tetragonal Ag₃ScSr₂ (P4/mmm) / PBEsol / N(E) within ~0.2 eV of EF: 0.784 states/eV per atom / Voigt–Reuss–Hill shear modulus: 19.84 GPa / Young's modulus (Voigt–Reuss–Hill average): 52.00 GPa / elastic stiffness c11: 60.96 GPa / elastic stiffness c12: 40.48 GPa / elastic stiffness c13: 32.95 GPa
tetragonal Cu₅Ag (P4/mmm) / PBEsol / N(E) within ~0.2 eV of EF: 0.297 states/eV per atom / Voigt–Reuss–Hill shear modulus: 49.54 GPa / Young's modulus (Voigt–Reuss–Hill average): 134.4 GPa / elastic stiffness c11: 233.5 GPa / elastic stiffness c12: 95.83 GPa / elastic stiffness c13: 144.2 GPa